Relaxed structures from a DFT study of aniline adsorbed on graphite(0001)

They can include metastable forms and reference structures, such as a clean host or a free molecule. Learned potentials proposed many of the starting structures, and made any amorphous part.

A slab (C156H7N), relaxed in r2SCAN+rVV10 with the first 100 atoms held:
164
Lattice="12.2736 0 0 -6.1368 10.6293 0 0 0 28" pbc="T T F"
C 0 0 5
C 2.455 0 5
C 4.909 0 5
C 7.364 0 5
C 9.819 0 5
C 0 1.417 5
C 2.455 1.417 5
C 4.909 1.417 5
C 7.364 1.417 5
C 9.819 1.417 5
C -1.227 2.126 5
C 1.227 2.126 5
C 3.682 2.126 5
C 6.137 2.126 5
C 8.591 2.126 5
C -1.227 3.543 5
C 1.227 3.543 5
C 3.682 3.543 5
C 6.137 3.543 5
C 8.591 3.543 5
C -2.455 4.252 5
C 0 4.252 5
C 2.455 4.252 5
C 4.909 4.252 5
C 7.364 4.252 5
C -2.455 5.669 5
C 0 5.669 5
C 2.455 5.669 5
C 4.909 5.669 5
C 7.364 5.669 5
C -3.682 6.378 5
C -1.227 6.378 5
C 1.227 6.378 5
C 3.682 6.378 5
C 6.137 6.378 5
C -3.682 7.795 5
C -1.227 7.795 5
C 1.227 7.795 5
C 3.682 7.795 5
C 6.137 7.795 5
C -4.909 8.503 5
C -2.455 8.503 5
C 0 8.503 5
C 2.455 8.503 5
C 4.909 8.503 5
C -4.909 9.921 5
C -2.455 9.921 5
C 0 9.921 5
C 2.455 9.921 5
C 4.909 9.921 5
C 0 0 8.342
C 2.455 0 8.342
C 4.909 0 8.342
C 7.364 0 8.342
C 9.819 0 8.342
C 1.227 0.709 8.342
C 3.682 0.709 8.342
C 6.137 0.709 8.342
C 8.591 0.709 8.342
C 11.046 0.709 8.342
C -1.227 2.126 8.342
C 1.227 2.126 8.342
C 3.682 2.126 8.342
C 6.137 2.126 8.342
C 8.591 2.126 8.342
C 0 2.834 8.342
C 2.455 2.834 8.342
C 4.909 2.834 8.342
C 7.364 2.834 8.342
C 9.819 2.834 8.342
C -2.455 4.252 8.342
C 0 4.252 8.342
C 2.455 4.252 8.342
C 4.909 4.252 8.342
C 7.364 4.252 8.342
C -1.227 4.96 8.342
C 1.227 4.96 8.342
C 3.682 4.96 8.342
C 6.137 4.96 8.342
C 8.591 4.96 8.342
C -3.682 6.378 8.342
C -1.227 6.378 8.342
C 1.227 6.378 8.342
C 3.682 6.378 8.342
C 6.137 6.378 8.342
C -2.455 7.086 8.342
C 0 7.086 8.342
C 2.455 7.086 8.342
C 4.909 7.086 8.342
C 7.364 7.086 8.342
C -4.909 8.503 8.342
C -2.455 8.503 8.342
C 0 8.503 8.342
C 2.455 8.503 8.342
C 4.909 8.503 8.342
C -3.682 9.212 8.342
C -1.227 9.212 8.342
C 1.227 9.212 8.342
C 3.682 9.212 8.342
C 6.137 9.212 8.342
C 0.112 1.336 11.691
C 2.568 1.337 11.703
C 5.023 1.337 11.713
C 7.478 1.337 11.709
C 9.932 1.336 11.691
C -1.115 2.044 11.696
C 1.34 2.045 11.701
C 3.795 2.046 11.711
C 6.25 2.045 11.714
C 8.705 2.045 11.705
C -1.115 3.462 11.708
C 1.34 3.463 11.709
C 3.795 3.463 11.713
C 6.25 3.463 11.715
C 8.704 3.462 11.713
C -2.342 4.171 11.713
C 0.112 4.171 11.712
C 2.568 4.172 11.712
C 5.023 4.172 11.714
C 7.477 4.171 11.716
C -2.342 5.589 11.716
C 0.113 5.589 11.714
C 2.568 5.589 11.709
C 5.022 5.589 11.709
C 7.477 5.589 11.713
C -3.569 6.297 11.714
C -1.115 6.297 11.715
C 1.34 6.297 11.71
C 3.795 6.298 11.703
C 6.25 6.298 11.706
C -3.57 7.715 11.71
C -1.114 7.714 11.714
C 1.341 7.715 11.704
C 3.795 7.715 11.689
C 6.248 7.715 11.693
C -4.798 8.423 11.698
C -2.342 8.423 11.713
C 0.113 8.423 11.71
C 2.568 8.423 11.691
C 5.022 8.424 11.682
C -4.798 9.84 11.693
C -2.342 9.84 11.71
C 0.113 9.84 11.71
C 2.568 9.84 11.689
C 5.022 9.84 11.678
C -6.025 10.548 11.683
C -3.57 10.549 11.702
C -1.114 10.549 11.713
C 1.341 10.548 11.703
C 3.795 10.548 11.681
H 2.048 0.109 14.617
H 1.22 1.562 14.615
H 8.976 0.493 15.034
N 1.257 0.622 14.974
C 11.109 0.628 14.992
H 11.114 1.714 14.977
H 4.961 7.399 15.034
C 4.957 8.484 15.027
H 7.101 8.616 14.977
C 3.75 9.175 15.042
C 6.165 9.165 14.993
C -6.085 10.565 14.97
C 3.771 10.566 15.027
H 2.809 8.639 15.062

A slab (C156H7N), relaxed in r2SCAN+rVV10 with the first 100 atoms held:
164
Lattice="12.2736 0 0 -6.1368 10.6293 0 0 0 28" pbc="T T F"
C 0 0 5
C 2.455 0 5
C 4.909 0 5
C 7.364 0 5
C 9.819 0 5
C 0 1.417 5
C 2.455 1.417 5
C 4.909 1.417 5
C 7.364 1.417 5
C 9.819 1.417 5
C -1.227 2.126 5
C 1.227 2.126 5
C 3.682 2.126 5
C 6.137 2.126 5
C 8.591 2.126 5
C -1.227 3.543 5
C 1.227 3.543 5
C 3.682 3.543 5
C 6.137 3.543 5
C 8.591 3.543 5
C -2.455 4.252 5
C 0 4.252 5
C 2.455 4.252 5
C 4.909 4.252 5
C 7.364 4.252 5
C -2.455 5.669 5
C 0 5.669 5
C 2.455 5.669 5
C 4.909 5.669 5
C 7.364 5.669 5
C -3.682 6.378 5
C -1.227 6.378 5
C 1.227 6.378 5
C 3.682 6.378 5
C 6.137 6.378 5
C -3.682 7.795 5
C -1.227 7.795 5
C 1.227 7.795 5
C 3.682 7.795 5
C 6.137 7.795 5
C -4.909 8.503 5
C -2.455 8.503 5
C 0 8.503 5
C 2.455 8.503 5
C 4.909 8.503 5
C -4.909 9.921 5
C -2.455 9.921 5
C 0 9.921 5
C 2.455 9.921 5
C 4.909 9.921 5
C 0 0 8.342
C 2.455 0 8.342
C 4.909 0 8.342
C 7.364 0 8.342
C 9.819 0 8.342
C 1.227 0.709 8.342
C 3.682 0.709 8.342
C 6.137 0.709 8.342
C 8.591 0.709 8.342
C 11.046 0.709 8.342
C -1.227 2.126 8.342
C 1.227 2.126 8.342
C 3.682 2.126 8.342
C 6.137 2.126 8.342
C 8.591 2.126 8.342
C 0 2.834 8.342
C 2.455 2.834 8.342
C 4.909 2.834 8.342
C 7.364 2.834 8.342
C 9.819 2.834 8.342
C -2.455 4.252 8.342
C 0 4.252 8.342
C 2.455 4.252 8.342
C 4.909 4.252 8.342
C 7.364 4.252 8.342
C -1.227 4.96 8.342
C 1.227 4.96 8.342
C 3.682 4.96 8.342
C 6.137 4.96 8.342
C 8.591 4.96 8.342
C -3.682 6.378 8.342
C -1.227 6.378 8.342
C 1.227 6.378 8.342
C 3.682 6.378 8.342
C 6.137 6.378 8.342
C -2.455 7.086 8.342
C 0 7.086 8.342
C 2.455 7.086 8.342
C 4.909 7.086 8.342
C 7.364 7.086 8.342
C -4.909 8.503 8.342
C -2.455 8.503 8.342
C 0 8.503 8.342
C 2.455 8.503 8.342
C 4.909 8.503 8.342
C -3.682 9.212 8.342
C -1.227 9.212 8.342
C 1.227 9.212 8.342
C 3.682 9.212 8.342
C 6.137 9.212 8.342
C 0.079 1.385 11.719
C 2.534 1.386 11.716
C 4.989 1.385 11.713
C 7.443 1.386 11.718
C 9.898 1.386 11.72
C -1.148 2.094 11.717
C 1.307 2.094 11.717
C 3.761 2.095 11.717
C 6.216 2.095 11.718
C 8.671 2.095 11.72
C -1.148 3.512 11.709
C 1.306 3.512 11.714
C 3.761 3.512 11.721
C 6.216 3.512 11.722
C 8.671 3.512 11.718
C -2.375 4.221 11.71
C 0.079 4.221 11.703
C 2.534 4.221 11.718
C 4.989 4.221 11.722
C 7.443 4.221 11.719
C -2.375 5.639 11.697
C 0.078 5.639 11.694
C 2.533 5.638 11.716
C 4.989 5.638 11.723
C 7.444 5.638 11.715
C -3.602 6.347 11.701
C -1.148 6.348 11.687
C 1.306 6.348 11.703
C 3.761 6.347 11.721
C 6.216 6.347 11.719
C -3.602 7.764 11.696
C -1.148 7.764 11.683
C 1.305 7.765 11.7
C 3.761 7.764 11.72
C 6.216 7.764 11.719
C -4.829 8.472 11.71
C -2.375 8.472 11.687
C 0.078 8.473 11.688
C 2.533 8.472 11.713
C 4.989 8.472 11.722
C -4.83 9.889 11.715
C -2.375 9.889 11.696
C 0.078 9.889 11.697
C 2.533 9.889 11.716
C 4.989 9.889 11.722
C -6.057 10.598 11.72
C -3.602 10.597 11.71
C -1.148 10.598 11.7
C 1.306 10.598 11.711
C 3.761 10.598 11.721
H -1.435 4.431 14.605
H 0.203 4.772 14.638
N -0.711 5.024 14.981
H -3.127 6.113 14.965
C -0.992 6.382 14.98
C -2.317 6.835 14.992
H 1.073 6.987 15.012
C 0.041 7.325 15.018
C -2.594 8.193 15.035
H -3.627 8.524 15.037
C -0.248 8.682 15.059
C -1.565 9.13 15.065
H 0.566 9.398 15.08
H -1.786 10.19 15.094

A slab (C156H7N), relaxed in r2SCAN+rVV10 with the first 100 atoms held:
164
Lattice="12.2736 0 0 -6.1368 10.6293 0 0 0 28" pbc="T T F"
C 0 0 5
C 2.455 0 5
C 4.909 0 5
C 7.364 0 5
C 9.819 0 5
C 0 1.417 5
C 2.455 1.417 5
C 4.909 1.417 5
C 7.364 1.417 5
C 9.819 1.417 5
C -1.227 2.126 5
C 1.227 2.126 5
C 3.682 2.126 5
C 6.137 2.126 5
C 8.591 2.126 5
C -1.227 3.543 5
C 1.227 3.543 5
C 3.682 3.543 5
C 6.137 3.543 5
C 8.591 3.543 5
C -2.455 4.252 5
C 0 4.252 5
C 2.455 4.252 5
C 4.909 4.252 5
C 7.364 4.252 5
C -2.455 5.669 5
C 0 5.669 5
C 2.455 5.669 5
C 4.909 5.669 5
C 7.364 5.669 5
C -3.682 6.378 5
C -1.227 6.378 5
C 1.227 6.378 5
C 3.682 6.378 5
C 6.137 6.378 5
C -3.682 7.795 5
C -1.227 7.795 5
C 1.227 7.795 5
C 3.682 7.795 5
C 6.137 7.795 5
C -4.909 8.503 5
C -2.455 8.503 5
C 0 8.503 5
C 2.455 8.503 5
C 4.909 8.503 5
C -4.909 9.921 5
C -2.455 9.921 5
C 0 9.921 5
C 2.455 9.921 5
C 4.909 9.921 5
C 0 0 8.342
C 2.455 0 8.342
C 4.909 0 8.342
C 7.364 0 8.342
C 9.819 0 8.342
C 1.227 0.709 8.342
C 3.682 0.709 8.342
C 6.137 0.709 8.342
C 8.591 0.709 8.342
C 11.046 0.709 8.342
C -1.227 2.126 8.342
C 1.227 2.126 8.342
C 3.682 2.126 8.342
C 6.137 2.126 8.342
C 8.591 2.126 8.342
C 0 2.834 8.342
C 2.455 2.834 8.342
C 4.909 2.834 8.342
C 7.364 2.834 8.342
C 9.819 2.834 8.342
C -2.455 4.252 8.342
C 0 4.252 8.342
C 2.455 4.252 8.342
C 4.909 4.252 8.342
C 7.364 4.252 8.342
C -1.227 4.96 8.342
C 1.227 4.96 8.342
C 3.682 4.96 8.342
C 6.137 4.96 8.342
C 8.591 4.96 8.342
C -3.682 6.378 8.342
C -1.227 6.378 8.342
C 1.227 6.378 8.342
C 3.682 6.378 8.342
C 6.137 6.378 8.342
C -2.455 7.086 8.342
C 0 7.086 8.342
C 2.455 7.086 8.342
C 4.909 7.086 8.342
C 7.364 7.086 8.342
C -4.909 8.503 8.342
C -2.455 8.503 8.342
C 0 8.503 8.342
C 2.455 8.503 8.342
C 4.909 8.503 8.342
C -3.682 9.212 8.342
C -1.227 9.212 8.342
C 1.227 9.212 8.342
C 3.682 9.212 8.342
C 6.137 9.212 8.342
C 0.073 1.404 11.712
C 2.528 1.405 11.715
C 4.983 1.405 11.717
C 7.438 1.405 11.716
C 9.892 1.404 11.713
C -1.154 2.113 11.715
C 1.301 2.113 11.716
C 3.755 2.114 11.718
C 6.21 2.114 11.717
C 8.665 2.113 11.715
C -1.154 3.53 11.717
C 1.301 3.531 11.718
C 3.756 3.531 11.716
C 6.21 3.531 11.711
C 8.665 3.531 11.712
C -2.381 4.239 11.713
C 0.073 4.239 11.718
C 2.528 4.239 11.716
C 4.983 4.24 11.708
C 7.437 4.24 11.706
C -2.382 5.657 11.707
C 0.073 5.657 11.717
C 2.529 5.657 11.713
C 4.984 5.658 11.695
C 7.437 5.657 11.691
C -3.609 6.365 11.694
C -1.154 6.365 11.713
C 1.301 6.365 11.715
C 3.756 6.366 11.701
C 6.21 6.366 11.683
C -3.61 7.782 11.691
C -1.154 7.782 11.712
C 1.302 7.783 11.713
C 3.756 7.783 11.696
C 6.21 7.782 11.68
C -4.837 8.49 11.683
C -2.382 8.491 11.705
C 0.073 8.491 11.715
C 2.529 8.491 11.705
C 4.983 8.491 11.687
C -4.837 9.907 11.695
C -2.382 9.908 11.711
C 0.073 9.908 11.715
C 2.528 9.908 11.706
C 4.983 9.907 11.696
C -6.064 10.615 11.701
C -3.61 10.616 11.708
C -1.154 10.617 11.716
C 1.301 10.616 11.713
C 3.756 10.616 11.705
N 3.832 9.154 14.897
H 6.226 5.28 15.031
C 6.239 6.365 15.029
H 4.096 6.517 14.992
H 8.388 6.5 15.039
C 7.452 7.044 15.033
C 5.037 7.057 15.009
C -4.829 8.435 15.021
C 5.027 8.457 14.994
H -3.892 8.983 15.017
C 6.25 9.139 15.002
H 6.256 10.224 14.979
H 3.009 8.663 15.205
H 3.854 10.113 15.202

A slab (C156H7N), relaxed in r2SCAN+rVV10 with the first 100 atoms held:
164
Lattice="12.2736 0 0 -6.1368 10.6293 0 0 0 28" pbc="T T F"
C 0 0 5
C 2.455 0 5
C 4.909 0 5
C 7.364 0 5
C 9.819 0 5
C 0 1.417 5
C 2.455 1.417 5
C 4.909 1.417 5
C 7.364 1.417 5
C 9.819 1.417 5
C -1.227 2.126 5
C 1.227 2.126 5
C 3.682 2.126 5
C 6.137 2.126 5
C 8.591 2.126 5
C -1.227 3.543 5
C 1.227 3.543 5
C 3.682 3.543 5
C 6.137 3.543 5
C 8.591 3.543 5
C -2.455 4.252 5
C 0 4.252 5
C 2.455 4.252 5
C 4.909 4.252 5
C 7.364 4.252 5
C -2.455 5.669 5
C 0 5.669 5
C 2.455 5.669 5
C 4.909 5.669 5
C 7.364 5.669 5
C -3.682 6.378 5
C -1.227 6.378 5
C 1.227 6.378 5
C 3.682 6.378 5
C 6.137 6.378 5
C -3.682 7.795 5
C -1.227 7.795 5
C 1.227 7.795 5
C 3.682 7.795 5
C 6.137 7.795 5
C -4.909 8.503 5
C -2.455 8.503 5
C 0 8.503 5
C 2.455 8.503 5
C 4.909 8.503 5
C -4.909 9.921 5
C -2.455 9.921 5
C 0 9.921 5
C 2.455 9.921 5
C 4.909 9.921 5
C 0 0 8.342
C 2.455 0 8.342
C 4.909 0 8.342
C 7.364 0 8.342
C 9.819 0 8.342
C 1.227 0.709 8.342
C 3.682 0.709 8.342
C 6.137 0.709 8.342
C 8.591 0.709 8.342
C 11.046 0.709 8.342
C -1.227 2.126 8.342
C 1.227 2.126 8.342
C 3.682 2.126 8.342
C 6.137 2.126 8.342
C 8.591 2.126 8.342
C 0 2.834 8.342
C 2.455 2.834 8.342
C 4.909 2.834 8.342
C 7.364 2.834 8.342
C 9.819 2.834 8.342
C -2.455 4.252 8.342
C 0 4.252 8.342
C 2.455 4.252 8.342
C 4.909 4.252 8.342
C 7.364 4.252 8.342
C -1.227 4.96 8.342
C 1.227 4.96 8.342
C 3.682 4.96 8.342
C 6.137 4.96 8.342
C 8.591 4.96 8.342
C -3.682 6.378 8.342
C -1.227 6.378 8.342
C 1.227 6.378 8.342
C 3.682 6.378 8.342
C 6.137 6.378 8.342
C -2.455 7.086 8.342
C 0 7.086 8.342
C 2.455 7.086 8.342
C 4.909 7.086 8.342
C 7.364 7.086 8.342
C -4.909 8.503 8.342
C -2.455 8.503 8.342
C 0 8.503 8.342
C 2.455 8.503 8.342
C 4.909 8.503 8.342
C -3.682 9.212 8.342
C -1.227 9.212 8.342
C 1.227 9.212 8.342
C 3.682 9.212 8.342
C 6.137 9.212 8.342
C 0.005 0.079 11.719
C 2.461 0.079 11.725
C 4.916 0.079 11.72
C 7.37 0.078 11.707
C 9.823 0.078 11.706
C 0.005 1.496 11.724
C 2.46 1.496 11.725
C 4.915 1.496 11.723
C 7.37 1.495 11.719
C 9.824 1.495 11.719
C -1.222 2.205 11.724
C 1.233 2.205 11.725
C 3.688 2.205 11.725
C 6.143 2.204 11.723
C 8.597 2.204 11.722
C -1.222 3.622 11.725
C 1.233 3.622 11.721
C 3.688 3.622 11.72
C 6.143 3.622 11.722
C 8.598 3.622 11.725
C -2.449 4.331 11.725
C 0.006 4.331 11.721
C 2.46 4.332 11.714
C 4.915 4.331 11.717
C 7.37 4.33 11.722
C -2.448 5.748 11.724
C 0.007 5.749 11.714
C 2.46 5.749 11.7
C 4.915 5.748 11.706
C 7.37 5.748 11.717
C -3.676 6.457 11.721
C -1.221 6.457 11.719
C 1.234 6.458 11.698
C 3.687 6.457 11.695
C 6.143 6.457 11.707
C -3.676 7.874 11.722
C -1.22 7.874 11.716
C 1.234 7.874 11.693
C 3.687 7.874 11.689
C 6.142 7.874 11.705
C -4.904 8.582 11.717
C -2.448 8.582 11.722
C 0.007 8.582 11.704
C 2.46 8.582 11.688
C 4.914 8.582 11.698
C -4.904 10 11.722
C -2.449 10 11.723
C 0.006 9.999 11.71
C 2.46 9.999 11.696
C 4.914 9.999 11.708
H 5.093 6.326 14.608
H 5.773 7.852 14.623
H 2.746 5.934 14.97
H 0.496 6.931 15.042
C 2.63 7.014 14.994
N 5.037 7.262 14.976
C 1.365 7.58 15.037
C 3.77 7.826 14.977
C 3.605 9.215 15.009
H 4.481 9.856 14.998
H 8.367 0.22 15.069
C 1.203 8.961 15.065
H 0.213 9.399 15.094
C 2.335 9.77 15.052

A slab (C150), relaxed in r2SCAN+rVV10 with the first 100 atoms held:
150
Lattice="12.2736 0 0 -6.1368 10.6293 0 0 0 24" pbc="T T F"
C 0 0 5
C 2.455 0 5
C 4.909 0 5
C 7.364 0 5
C 9.819 0 5
C 0 1.417 5
C 2.455 1.417 5
C 4.909 1.417 5
C 7.364 1.417 5
C 9.819 1.417 5
C -1.227 2.126 5
C 1.227 2.126 5
C 3.682 2.126 5
C 6.137 2.126 5
C 8.591 2.126 5
C -1.227 3.543 5
C 1.227 3.543 5
C 3.682 3.543 5
C 6.137 3.543 5
C 8.591 3.543 5
C -2.455 4.252 5
C 0 4.252 5
C 2.455 4.252 5
C 4.909 4.252 5
C 7.364 4.252 5
C -2.455 5.669 5
C 0 5.669 5
C 2.455 5.669 5
C 4.909 5.669 5
C 7.364 5.669 5
C -3.682 6.378 5
C -1.227 6.378 5
C 1.227 6.378 5
C 3.682 6.378 5
C 6.137 6.378 5
C -3.682 7.795 5
C -1.227 7.795 5
C 1.227 7.795 5
C 3.682 7.795 5
C 6.137 7.795 5
C -4.909 8.503 5
C -2.455 8.503 5
C 0 8.503 5
C 2.455 8.503 5
C 4.909 8.503 5
C -4.909 9.921 5
C -2.455 9.921 5
C 0 9.921 5
C 2.455 9.921 5
C 4.909 9.921 5
C 0 0 8.342
C 2.455 0 8.342
C 4.909 0 8.342
C 7.364 0 8.342
C 9.819 0 8.342
C 1.227 0.709 8.342
C 3.682 0.709 8.342
C 6.137 0.709 8.342
C 8.591 0.709 8.342
C 11.046 0.709 8.342
C -1.227 2.126 8.342
C 1.227 2.126 8.342
C 3.682 2.126 8.342
C 6.137 2.126 8.342
C 8.591 2.126 8.342
C 0 2.834 8.342
C 2.455 2.834 8.342
C 4.909 2.834 8.342
C 7.364 2.834 8.342
C 9.819 2.834 8.342
C -2.455 4.252 8.342
C 0 4.252 8.342
C 2.455 4.252 8.342
C 4.909 4.252 8.342
C 7.364 4.252 8.342
C -1.227 4.96 8.342
C 1.227 4.96 8.342
C 3.682 4.96 8.342
C 6.137 4.96 8.342
C 8.591 4.96 8.342
C -3.682 6.378 8.342
C -1.227 6.378 8.342
C 1.227 6.378 8.342
C 3.682 6.378 8.342
C 6.137 6.378 8.342
C -2.455 7.086 8.342
C 0 7.086 8.342
C 2.455 7.086 8.342
C 4.909 7.086 8.342
C 7.364 7.086 8.342
C -4.909 8.503 8.342
C -2.455 8.503 8.342
C 0 8.503 8.342
C 2.455 8.503 8.342
C 4.909 8.503 8.342
C -3.682 9.212 8.342
C -1.227 9.212 8.342
C 1.227 9.212 8.342
C 3.682 9.212 8.342
C 6.137 9.212 8.342
C 2.384 0.086 11.721
C 4.838 0.086 11.721
C 7.293 0.086 11.721
C 9.748 0.086 11.72
C 12.203 0.086 11.72
C -0.071 1.504 11.72
C 2.384 1.504 11.721
C 4.838 1.504 11.721
C 7.293 1.504 11.721
C 9.748 1.504 11.72
C 1.156 2.212 11.72
C 3.611 2.212 11.721
C 6.066 2.212 11.721
C 8.521 2.212 11.721
C 10.975 2.212 11.72
C -1.298 3.629 11.721
C 1.156 3.629 11.721
C 3.611 3.629 11.721
C 6.066 3.629 11.721
C 8.521 3.629 11.721
C -0.071 4.338 11.721
C 2.384 4.338 11.721
C 4.838 4.338 11.721
C 7.293 4.338 11.721
C 9.748 4.338 11.721
C -2.526 5.755 11.721
C -0.071 5.755 11.721
C 2.384 5.755 11.721
C 4.838 5.755 11.721
C 7.293 5.755 11.721
C -1.298 6.464 11.721
C 1.156 6.464 11.721
C 3.611 6.464 11.721
C 6.066 6.464 11.721
C 8.521 6.464 11.721
C -3.753 7.881 11.721
C -1.298 7.881 11.721
C 1.156 7.881 11.721
C 3.611 7.881 11.72
C 6.066 7.881 11.721
C -2.526 8.59 11.721
C -0.071 8.59 11.721
C 2.384 8.59 11.72
C 4.838 8.59 11.72
C 7.293 8.59 11.721
C -4.981 10.007 11.72
C -2.526 10.007 11.721
C -0.071 10.007 11.721
C 2.384 10.007 11.72
C 4.838 10.007 11.72
